Calculated properties

| crystal | symmetry | method | remark | result |
|---|---|---|---|---|
| CoFe3V2O10 | P1 | r2SCAN+U | - | largest atomic moment 3.93 μB; magnetisation 0.07 T; lead of parallel spins over the best other order -101 meV per magnetic atom |
| BeCuO2 | Pna21 | r2SCAN+U | - | largest atomic moment 0.69 μB; magnetisation 0.33 T; lead of parallel spins over the best other order 5 meV per magnetic atom |
| SrRuO5 | P-1 | DFT-r2SCAN | - | largest atomic moment 0.80 μB; magnetisation 0.00 T; lead of parallel spins over the best other order -9 meV per magnetic atom |
| TlVH | Pmm2 | DFT-r2SCAN | - | largest atomic moment 1.49 μB; magnetisation 0.00 T; size of the spin polarisation at Fermi level 2 % |
| FeB7 | Imm2 | DFT-r2SCAN | - | largest atomic moment 2.85 μB; magnetisation 0.00 T; size of the spin polarisation at Fermi level 0.00 %; lead of parallel spins over the best other order -139 meV per magnetic atom |
| WCr6O12 | R-3 | DFT-r2SCAN | - | largest atomic moment 2.20 μB; magnetisation 0.00 T; lead of parallel spins over the best other order -18.9 meV per magnetic atom |
| Zn3Pd2Co2 | I4/mmm | DFT-r2SCAN | - | largest atomic moment 1.93 μB; magnetisation 0.46 T; size of the spin polarisation at Fermi level 25 %; lead of parallel spins over the best other order 5 meV per magnetic atom |
| BaLaMoReO6 | C2/m | DFT-HSE06 | - | largest atomic moment 1.47 μB; magnetisation 0.00 T; lead of parallel spins over the best other order -339 meV per magnetic atom |
| CoMnGe2 | P21/m | DFT-r2SCAN | the magnetic order is undecided | largest atomic moment 3.58 μB; magnetisation 0.77 T; size of the spin polarisation at Fermi level 54 %; lead of parallel spins over the best other order 0.0 meV per magnetic atom |
| Na3CoO7C2 | P-1 | DFT-HSE06 | the magnetic order is undecided | largest atomic moment 2.66 μB; magnetisation 0.00 T |
| CoLa4C3 | Pm-3m | DFT-r2SCAN | - | largest atomic moment 0.72 μB; magnetisation 0.21 T; size of the spin polarisation at Fermi level 95 %; lead of parallel spins over the best other order 13 meV per magnetic atom |
| Cu3Co3H2 | P-3m1 | DFT-r2SCAN | - | largest atomic moment 1.73 μB; magnetisation 0.00 T; size of the spin polarisation at Fermi level 0.00 %; lead of parallel spins over the best other order -21 meV per magnetic atom |